DFT results

Formula & System & Method & Remark & Result \\
\hline
clean, atomically flat fcc Cu(310) & primitive 2D unit cell of the surface & r2SCAN + Boltzmann transport & this method missed its lab check & drift-momentum loss fraction 1 − p on electron scattering (specular = 0) 0.488; surface-scattering contribution to the resistivity–thickness product per surface, thick-film limit, averaged over current directions 6.03 μΩ cm nm; excess resistivity × film thickness per surface, thick-film limit, for current flow along [001] 6.22 μΩ cm nm; excess resistivity × film thickness per surface, thick-film limit, for current flow along [1-30] 5.83 μΩ cm nm; fraction of drift momentum lost in electron scattering, 1 - p, before relaxation (0 if specular) 0.494; excess resistivity × film thickness per surface, thick-film limit, assuming completely diffuse surface scattering 12.35 μΩ cm nm \\
hcp Ru(11-20) roughened by a half-monolayer strip of its own atoms between two straight steps & inter-step distance around 14.1 Å, slab cross-section 120 Å² & r2SCAN + Boltzmann transport & this method missed its lab check & drift-momentum loss fraction 1 − p on electron scattering (specular = 0) 0.798; surface-scattering contribution to the resistivity–thickness product per surface, thick-film limit, averaged over current directions 6.14 μΩ cm nm; surface-scattering resistivity × thickness per surface of a thick film, for transport along the steps in the [0001] direction 3.06 μΩ cm nm; surface-induced resistivity increment times thickness, Δρs·d, per surface (thick film, transport along [1-100], perpendicular to the steps) 9.21 μΩ cm nm \\
flat, uncovered (100) face of NiAl in the CsCl structure, ending in a layer of Al atoms & surface cell area 131 Å² & PBEsol + Boltzmann transport & the same calculation in r2SCAN missed its lab check on pure metals & drift-momentum loss fraction 1 − p on electron scattering (specular = 0) 0.023; surface-scattering contribution to the resistivity–thickness product per surface, thick-film limit 0.26 μΩ cm nm; fraction of drift momentum lost in electron scattering, 1 - p, before relaxation (0 if specular) 0.030; excess resistivity × film thickness per surface, thick-film limit, assuming completely diffuse surface scattering 11.46 μΩ cm nm \\
bcc-Mo(211) + 1 H adatom/cell & surface cell area 146 Å² & r2SCAN + Boltzmann transport & this method missed its lab check & drift-momentum loss fraction 1 − p on electron scattering (specular = 0) 0.449; surface-scattering contribution to the resistivity–thickness product per surface, thick-film limit, averaged over current directions 5.15 μΩ cm nm; excess resistivity × film thickness per surface, thick-film limit, for current flow along [1-1-1] 4.29 μΩ cm nm; excess resistivity × film thickness per surface, thick-film limit, for current flow along [01-1] 6.02 μΩ cm nm; defect cross-section for diffuse scattering 9.6 Å²; Δ(ρt) relative to the clean surface, per defect per nm² 1.11 μΩ cm nm \\
fcc-Rh(111) with post-deposition-annealed F, 8.0 atoms/nm² placed at random & mean over 2 configurations, 100 Å² surface unit cell & r2SCAN + Boltzmann transport & this method missed its lab check & drift-momentum loss fraction 1 − p on electron scattering (specular = 0) 0.915; surface-scattering contribution to the resistivity–thickness product per surface, thick-film limit 4.74 μΩ cm nm \\